compound, symmetry, system, functional, result
MgVO3, "Cmcm, No. 63", "gold atom occupying a magnesium lattice site, 1 in 6", GGA-PBEsol, calculated energy separation between the highest filled and lowest empty states 0.029 eV
Ca3MgPd8, Cm, "neutral C interstitial, 36-atom cell", rev-vdW-DF2, electronic DOS in a window of about ±0.4 eV centered on the Fermi energy 0.517 states/eV per atom
W3Mo3Al2, "Pmm2, No. 25", "silicon atom occupying an aluminum lattice site (site 1 of 2), 1 in 8", HSE06 hybrid DFT, electronic DOS in a window of about ±0.4 eV centered on the Fermi energy 0.359 states/eV per atom
AgAuS2, P21/c, "Se substituting for S (3-fold site), 6.25% Se", evGW@r²SCAN, calculated largest energy gap near the Fermi level 1.522 eV; calculated energy separation between the highest filled and lowest empty states 1.522 eV